bare Ru(0001) slab, H2O adsorbed on a full inhibitor layer of N,N-dimethylaniline (bound by PhNMe2 → C8H10N* + ½ H2; 1.9 per nm²), 1.57 nm² cell by r2SCAN+rVV10 → shortest adsorbate–surface H–Ru distance (H of the adsorbate, Ru of the surface) 2.57 angstrom, net molecular charge in the adsorbed state (Bader partitioning) -0.05 e
disordered RuO2 layer on Ru(0001), with 3.8 OH per nm² (a model of ruthenium's native oxide), carrying the product of O-H* + MoF6 → O-MoF5* + HF, H2 adsorbed, 1.57 nm² cell by r2SCAN+rVV10 (remark: one patch of a glass that a learned potential made; the precursor's own reaction is doubtful) → shortest adsorbate–surface H–Ru distance (H of the adsorbate, Ru of the surface) 2.54 angstrom, net molecular charge in the adsorbed state (Bader partitioning) 0.03 e
O-Ru(C5H5)*-bearing amorphous Al2O3 (7.2 OH per nm²) from O-H* + Ru(C5H5)2 → O-Ru(C5H5)* + C5H6, H2 adsorbed, 1.11 nm² cell by r2SCAN+rVV10 (remark: a bond of the adsorbed molecule is much longer than in the gas; one patch of a glass that a learned potential made; the slab has a lower form) → shortest adsorbate–surface H–Ru distance (H of the adsorbate, Ru of the surface) 1.68 angstrom, increase in d(H-H) over its gas-phase value for the adsorbed molecule's most stretched H-H bond 20 %, net molecular charge in the adsorbed state (Bader partitioning) -0.05 e
amorphous HfO2 surface with 6.7 OH per nm², after ligand-exchange chemisorption O-H* + Ru(dmpd)2 → O-Ru(dmpd)* + Hdmpd, H2 adsorbed, 1.19 nm² cell by r2SCAN+rVV10 (remark: one patch of a glass that a learned potential made; the precursor's own reaction is doubtful) → shortest adsorbate–surface H–Ru distance (H of the adsorbate, Ru of the surface) 1.77 angstrom, increase in d(H-H) over its gas-phase value for the adsorbed molecule's most stretched H-H bond 14 %, net molecular charge in the adsorbed state (Bader partitioning) -0.05 e
amorphous Ta2O5 with 4.7 OH per nm², carrying the product of O-H* + Ru(EtCp)(NC4H4) → O-Ru(EtCp)* + pyrrole, H2 adsorbed, 1.27 nm² cell by r2SCAN+rVV10 (remark: one patch of a glass that a learned potential made; the slab has a lower form) → shortest adsorbate–surface H–Ru distance (H of the adsorbate, Ru of the surface) 1.74 angstrom, increase in d(H-H) over its gas-phase value for the adsorbed molecule's most stretched H-H bond 15 %, net molecular charge in the adsorbed state (Bader partitioning) -0.01 e